Calculated properties

rev-vdW-DF2 gives 1T-titanium(IV) sulfide [No. 164] (under +1% of biaxial strain in the (0001) plane) a cell length a of 3.417 Å and a c-axis lattice parameter of 5.612 Å. In experiments on unstrained TiS2 (trigonal C6, P-3m1), a = 3.41, c = 5.69 Å (298 K).
DFT-PBEsol gives an indium-on-magnesium substitution in Zn2CdMgS4 [No. 38] (1 in 4) a cell length a of 3.924 Å, a unit-cell parameter b of 7.827 Å, a c-axis lattice parameter of 11.29 Å, a ⟨d⟩ from the doped site to its 4 NNs of 2.602 Å and a change in average atomic volume of 1.754 %.
DFT-PBEsol predicts that sulphur [No. 221] has a cell length a of 2.538 Å, a crystallographic density Dx of 3.256 g cm⁻³, an average nearest-neighbor distance of 2.538 Å and a minimum atomic pair distance r_min of 2.538 Å. Experiment gives S (S8 molecular solid, Fddd) a density of 2.07 g/cm³ (298 K).
PBE+D3(BJ) predicts that ZrSSe [No. 156] has a cell length a of 3.687 Å, a c-axis lattice parameter of 5.884 Å, a crystallographic density Dx of 4.847 g cm⁻³, an average nearest-neighbor distance of 2.598 Å and a mean layer spacing of 5.884 Å.
PBE+D3(BJ) gives an antimony-on-tellurium substitution (site 4 of 4) in Td-tungsten telluride (12.5% Sb) a cell length a of 3.482 Å, a unit-cell parameter b of 6.350 Å, a c-axis lattice parameter of 13.21 Å, a ⟨d⟩ from the doped site to its 3 NNs of 2.830 Å and a change in average atomic volume of -1.749 %.
DFT-r2SCAN predicts that an oxygen-on-nitrogen substitution (next to 1 Ga) in GaAlSr6N6 [No. 174] (1 in 12) has a cell length a of 7.619 Å, a c-axis lattice parameter of 5.353 Å, a mean shortest interatomic distance from the doping site of 1.928 Å and a change in average atomic volume of 0.348 %.
DFT-PBE predicts that Ag3Cu5O4 [P2/m] has a cell length a of 4.386 Å, a unit-cell parameter b of 5.943 Å and a c-axis lattice parameter of 7.121 Å.
DFT-PBE predicts that a boron-on-silicon substitution (site 1 of 2) in SnHfSi2O8 [No. 119] (25% B) has a cell length a of 6.624 Å, a c-axis lattice parameter of 5.935 Å, a ⟨d⟩ from the doped site to its 4 NNs of 1.496 Å and a change in average atomic volume of -1.861 %.
DFT-PBEsol gives silver hydrogen fluoride [No. 166] a cell length a of 3.687 Å, a c-axis lattice parameter of 14.08 Å, a crystallographic density Dx of 4.415 g cm⁻³, an average nearest-neighbor distance of 1.470 Å and an Ag–neighbour distance averaged over the 6 closest atoms of 2.444 Å.
DFT-PBE gives AlGaNAs [No. 160] a cell length a of 3.541 Å, a c-axis lattice parameter of 18.29 Å, a crystallographic density Dx of 4.655 g cm⁻³, an average nearest-neighbor distance of 2.110 Å and a minimum atomic pair distance r_min of 1.997 Å.
r2SCAN+D3(BJ) predicts that a chlorine-on-sulfur substitution (site 4 of 5) in Nb4S5Se3 [No. 156] (6.67% Cl) has a cell length a of 3.375 Å, a c-axis lattice parameter of 24.96 Å, a ⟨d⟩ from the doped site to its 3 NNs of 2.571 Å and a change in average atomic volume of 0.157 %.
DFT-r2SCAN predicts that Ga2AlSb3 [Pm] has a cell length a of 7.538 Å, a unit-cell parameter b of 4.352 Å and a c-axis lattice parameter of 10.64 Å.
DFT-PBE predicts that copper(II) oxide [No. 186] has a cell length a of 3.182 Å and a c-axis lattice parameter of 15.84 Å.
DFT-PBEsol gives a tin-on-antimony substitution in zincblende indium(III) antimonide (1 in 16) a cell length a of 6.518 Å, a ⟨d⟩ from the doped site to its 4 NNs of 2.776 Å and a change in average atomic volume of -0.101 %.
DFT-PBEsol predicts that Al3GaAs2SbP [No. 6] has a cell length a of 7.025 Å, a unit-cell parameter b of 4.057 Å and a c-axis lattice parameter of 7.032 Å.
DFT-PBEsol gives Zn2HgSe3 [No. 44] a cell length a of 4.083 Å, a unit-cell parameter b of 12.29 Å, a c-axis lattice parameter of 5.830 Å, a crystallographic density Dx of 6.454 g cm⁻³, an average nearest-neighbor distance of 2.475 Å and a Zn–neighbour distance averaged over the 4 closest atoms of 2.448 Å.
DFT-PBEsol gives a palladium-on-copper substitution in copper chromium disulfide [No. 160] (1 in 7) a cell length a of 3.463 Å, a c-axis lattice parameter of 18.18 Å, a ⟨d⟩ from the doped site to its 4 NNs of 2.373 Å and a change in average atomic volume of 0.334 %.
PBE+D3(BJ) gives V2CO2 [No. 119] a cell length a of 3.096 Å, a c-axis lattice parameter of 12.44 Å, a crystallographic density Dx of 4.062 g cm⁻³, an average nearest-neighbor distance of 1.817 Å and a mean layer spacing of 6.221 Å.
DFT-PBE gives a manganese-on-lithium substitution in ZnLi2OSe [No. 123] (1 in 16) a cell length a of 3.975 Å, a c-axis lattice parameter of 4.163 Å, a ⟨d⟩ from the doped site to its 2 NNs of 2.015 Å and a change in average atomic volume of 2.222 %.
DFT-PBE gives SnGeO4 [No. 31] a cell length a of 3.082 Å, a unit-cell parameter b of 9.329 Å and a c-axis lattice parameter of 4.631 Å.
DFT-PBEsol gives Si substituting for P (site 1 of 4) in In5P4As [R3m] (1 in 16) a cell length a of 4.185 Å, a c-axis lattice parameter of 51.50 Å, a ⟨d⟩ from the doped site to its 4 NNs of 2.553 Å and a change in average atomic volume of 0.328 %.
DFT (LDA) predicts that eta2-CuAl [No. 12] has a cell length a of 11.83 Å, a unit-cell parameter b of 4.015 Å and a c-axis lattice parameter of 6.765 Å.
DFT-r2SCAN gives Cd substituting for Ga in InGaAl2Sb4 [Amm2] (1 in 4) a cell length a of 4.448 Å, a unit-cell parameter b of 8.827 Å, a c-axis lattice parameter of 12.63 Å, a ⟨d⟩ from the doped site to its 4 NNs of 2.816 Å and a change in average atomic volume of 0.830 %.
DFT-PBEsol predicts that an yttrium-on-zirconium substitution in rocksalt zirconium monocarbide (1 in 16) has a cell length a of 4.682 Å, a ⟨d⟩ from the doped site to its 6 NNs of 2.401 Å and a change in average atomic volume of 1.187 %.